Calculated properties

NaSbBr4 (C2/c)
functional: r2SCAN+rVV10
energy of formation: -1.03 eV/atom

Mg4Hg3Sn (P4/mmm)
functional: DFT (r2SCAN)
energy of formation: -0.18 eV/atom

Re12Rh6Pt48N (C2/m), no spin
functional: DFT (r2SCAN)
energy of formation: -0.07 eV/atom

RbK2GdV2O8 (P-3m1)
functional: r2SCAN+U
energy of formation: -2.72 eV/atom

CsI2 (I4/mmm)
functional: r2SCAN+rVV10
energy of formation: -1.20 eV/atom

In2GeTe (P-4m2)
functional: r2SCAN+rVV10
energy of formation: -0.20 eV/atom

MgGeTeO6 (P-31c)
functional: r2SCAN+rVV10
energy of formation: -1.86 eV/atom

ZrGe2O6 (P-31m)
functional: HSEsol
energy of formation: -2.42 eV/atom

chalcopyrite copper gallium ditelluride, no spin
functional: HSE06+D3
energy of formation: -0.34 eV/atom
lab value: CuGaTe2 (I-42d): formation enthalpy = -168.2 kJ/mol

Y4Ge3 (I-43d)
functional: revTPSS
energy of formation: -1.00 eV/atom

Pd5Bi2 (C2/m)
functional: r2SCAN+rVV10
energy of formation: -0.27 eV/atom

ErPtIn (P-62m)
functional: DFT (r2SCAN)
energy of formation: -1.14 eV/atom